Simulation summary

bare Mo(110), N atom (bonded to 2 C and Hf) of intact adsorbed Hf(NEt2)4, coverage 0.65 per nm² / RPBE ΔSCF on r2SCAN+rVV10 geometries (remark: its lab check passed, but had no case like this; the hole is probably overscreened in this small cell; a charge-transfer final state, so the main line may lie higher) / core-level N 1s binding energy (from the Fermi level, calibrated to one measured line) 397.99 eV
initially bare Si(100), with buckled dimers (p(2×2)), after adsorbing 13.5 I per nm², reaction HI(g) → I(surface) + 1/2 H2(g), 1.18 nm² cell / rev-vdW-DF2//r2SCAN+rVV10 (remark: r2SCAN+rVV10 missed its lab check on metals; a rebuilt layer, which a real surface needn't reach) / mean reaction energy (from zero up to this coverage) -0.96 eV
gas-phase ion-pair formation e⁻ + BMe2(CH2Ph) → BMe(CH2Ph)⁺ (rearranged) + CH3⁻ + e⁻ / r2SCAN-D4//ωB97X-D3(BJ) (remark: not checked against measurements) / thermochemical threshold energy at 0 K 9.90 eV
boron nitride in F-43m, lattice N atom given an initial recoil energy, one simulation of a primary knock-on atom with 4 bonds to boron, 0 K cell of 184 atoms, launched with 32.6 eV roughly 3° off [111] and 68° from head-on toward a bonded neighbor, launch line passing 0.2 Å from the boron atom 4.7 Å ahead / r²SCAN (remark: not checked against measurements) / potential energy over the perfect crystal's (at the trajectory's highest frame) 25.33 eV